{"formula": "initially bare β-Si3N4(10-10), after adsorbing 9.1 H per nm²", "case": "1.32 nm² cell", "xc": "HSE06//r2SCAN+rVV10", "remark": "a rebuilt layer, which a real surface needn't reach", "ΔE_vac vs. the unmodified surface (referenced to the potential deep in the slab) [eV]": -1.45}